Task: estimate the HSE06+SOC result for the In₀.₆₈₇₅Al₀.₃₁₂₅As/In₀.₈₇₅Ga₀.₁₂₅P heterojunction, coherently strained to (001)-oriented InP.
Answer: electron barrier from the first layer into the second 0.047 eV, hole barrier from the first layer into the second 0.295 eV, theoretical first layer's gap 1.003 eV and theoretical second layer's gap 1.345 eV

Task: estimate the r2SCAN+rVV10 result for Cd(0001) on BaWO4(001) (scheelite structure).
Answer: spacing 2.79 Å

Q: What does r2SCAN with hybrid band edges give for amorphous Hf0.8Mg0.2O1.8 on Si (remark: a learned potential made the glass; this method failed its lab check)?
A: The electron barrier is 1.671 eV and the hole barrier is 3.401 eV.

Q: What does r2SCAN with HSE06 band edges give for crystalline Ir₃Cu/amorphous HfO₂ (remark: a learned potential made the glass; doubtful)?
A: The hole barrier is 2.967 eV.

Task: estimate the r2SCAN with HSE06 band edges result for NiSi on top of AlGaSb₂(110) (remark: this method failed a lab check: a barrier's change between two contacts on one III–V crystal; this method failed a lab check: a barrier's change between two nitrides or other such compounds on Si or Ge).
Answer: electron barrier 0.40 eV and hole barrier 0.45 eV

Q: What does r²SCAN give for PdGe on ZnO(000-1)?
A: The interface energy is 0.40 J/m².

Task: estimate the HSE06+SOC result for the Al₀.₆₂₅Ga₀.₃₇₅As₀.₅Sb₀.₅/In₀.₂₅Al₀.₃₇₅Ga₀.₃₇₅As heterojunction, coherently strained to (001)-oriented InP.
Answer: electron barrier from the first layer into the second -0.605 eV, hole barrier from the first layer into the second 0.233 eV, theoretical first layer's gap 1.558 eV and theoretical second layer's gap 1.185 eV

Q: What does r2SCAN with hybrid band edges give for amorphous Be₀.₇Hf₀.₃O₁.₃/4H-SiC (remark: a learned potential made the glass; this method failed a lab check: barrier for electrons)?
A: The electron barrier is 1.304 eV.